Crystal, Symmetry, Case, Theory, Result
CoPtSn4, "P4/mmm, tetragonal", -, r2SCAN, volumetric mass density 9.64 g/cm³; energy above the convex hull of competing phases 22 meV atom⁻¹; cohesive energy 4.11 eV/atom; N(E_F) 0.27 per eV per atom
rock-salt lead telluride, -, -, optB86b-vdW, net magnetization 0.0 μ_B/atom
TiPtZn2, "F-43m, cubic", -, r2SCAN, volumetric mass density 10.66 g/cm³; energy above the convex hull of competing phases 10 meV atom⁻¹; cohesive energy 3.91 eV/atom; N(E_F) 0.38 per eV per atom
Cu2Al, Cmcm, -, r2SCAN, electron–phonon coupling constant times mean square phonon energy in r2SCAN 173 meV²; r2SCAN logarithmically averaged phonon energy ħω_log 19.5 meV
CdAlSbS, "R3m, rhombohedral", -, HSE06+D3, net magnetization 0.0 μ_B/atom
Nb4MoMn, "P4/mmm, tetragonal", "(101) slab, spin-unpolarized", r2SCAN, specific surface energy 2.8 J/m2
MgHg2Cd2Te5, I-4m2, -, r²SCAN+rVV10 with independent particles and G0W0's gap, polarization anisotropy of the absorption onset 0.07 eV; electronic contribution to the relative permittivity at the independent-particle level 8.10; maximum theoretical power conversion efficiency (PCE) of a solar absorber layer 30 nm thick 11.8 %; α at λ = 589 nm 10.64 per μm
RbNbSe3, "Cmc2_1, orthorhombic", -, r²SCAN+rVV10, volumetric mass density 4.87 g/cm³; energy above the convex hull of competing phases 5 meV atom⁻¹; cohesive energy 4.27 eV/atom; N(E_F) 0.08 per eV per atom